First-principles data

Calculations on intermetallic V5MnOs4 (space group P4/mmm) with AM05 yield a density of states within about 0.2 eV of the Fermi energy of 1.181 states/eV per atom.

With HSE06, we obtain for intermetallic Mn4CoPtNi4 (space group P4/m) ((001) in-plane biaxial strain of +3%, no out-of-plane cell relaxation) (remark: not the ground state) a density of states within about 0.2 eV of the Fermi energy of 0.344 states/eV per atom, a spin polarisation of the electronic states near the Fermi level of -34.47 % and a largest atomic spin magnetic moment of 3.995 μ_B.

Calculations on 4H-germanium carbide (-1.5% [0001] uniaxial strain) with r2SCAN yield a strain averaged over the two transverse directions of 0.152 %.

With MACE-MPA-0 (machine-learned potential), we obtain for Ru7Si2O12 (space group C2/c) (remark: doubtful: it relaxed to a cell whose proportions differ from the given one's by over 8%) a cell volume per atom of 10.8 Å^3/atom.